First-principles data

triclinic KNiO₂ [P1̄] (temperature: 300) was studied in Boltzmann equation in PET-OMat, on a structure that the potential relaxed and DFT didn't, where its mean ratio of phonon linewidth to phonon frequency at 300 K from the Boltzmann equation with MLIP force constants equals 2.40 %, its κC/(κP + κC) at 300 K (phonon BTE, ML potential) equals 19.00 %, its four-phonon scattering fraction for heat-carrying phonons at 300 K (BTE, MLIP) equals 8.0 % and its phonon MFP at 50% of cumulative κL at 300 K from the Boltzmann transport equation with an MLIP equals 8.3 nm.
Within Boltzmann equation in PET-MAD, on a structure that the potential relaxed and DFT didn't, orthorhombic Zn₂SbI [Pna2₁] (temperature: 300) is found to have a κC/(κP + κC) at 300 K (phonon BTE, ML potential) of 24.00 %, a four-phonon scattering fraction for heat-carrying phonons at 300 K (BTE, MLIP) of 14.0 %, a phonon MFP at 50% of cumulative κL at 300 K from the Boltzmann transport equation with an MLIP of 15.7 nm, a κph(300 K) along a from Boltzmann transport with a machine-learned force field of 0.59 W/mK, a κ_lat along the b axis at 300 K from the phonon Boltzmann equation with a machine-learned potential of 0.71 W/mK and a lattice thermal conductivity κL in the c direction at 300 K from the phonon BTE with a machine learning interatomic potential of 0.63 W/mK.
Within HSE06, phenacite (Be₂SiO₄) (temperature: 300) is found to have a maximum directional lattice thermal conductivity κ_lat at T = 300 K (BTE with HSE06 force constants) of 81.30 W/mK, a direction-averaged LTC in the isotopically pure limit at 300 K (phonon BTE at the HSE06 level) of 62.15 W/mK, a HSE06-BTE ratio of four-phonon to total scattering for heat-conducting modes at T = 300 K of 2.7 %, a Λ50 at 300 K (phonon BTE, HSE06) of 171.8 nm, an a-axis lattice thermal conductivity at 300 K (BTE, HSE06) of 51.81 W/mK and a b-axis lattice thermal conductivity at 300 K (HSE06, phonon BTE) of 51.81 W/mK.
The (001) surface of La3Cu3BiSb3 [C2] was studied in r²SCAN, where its surface energy per unit area equals 1.0 J/m^2.
Within r2SCAN+rVV10, orthorhombic Cs₂MgTe₂ [Cmc2₁] is found to have a shear modulus of elasticity of 9 GPa and an E-modulus of 24 GPa.
orthorhombic Hf₂AlSi₂ [Immm] was studied in r²SCAN, where its B0 equals 148 GPa.
monoclinic ZnGa₂SnN₄ [Pc] was studied in r²SCAN, where its volume equals 12 Å^3/atom.
Within PBE0, RbZrF5 [P-1] is found to have a calculated minimum direct band gap of 8.89 eV, a ρ_calc of 4.37 g/cm^3 and a ΔE vs. competing phases of 0 meV atom⁻¹.